crystal  system  method  remark  effective coordination number in cation layer 1 (counted from the face with the higher vacuum level)  effective coordination number in cation layer 2 (counted from the face with the higher vacuum level)  effective coordination number in cation layer 3 (counted from the face with the higher vacuum level)  effective coordination number in cation layer 4 (counted from the face with the higher vacuum level)  effective coordination number in cation layer 5 (counted from the face with the higher vacuum level)
free-standing HfO<sub>2</sub> slab (parent phase: monoclinic P21/c, orientation: (011), cation layers: 5)  no adsorbates  r2SCAN+rVV10  not checked against measurements  4.6  6.0  6.8  6.4  5.3